r2SCAN gives HfTaPd2Si4 [Pm] a minimum first-shell distance around Pd of 2.493 Å and a longest Pd bond length in the first coordination shell of 2.850 Å.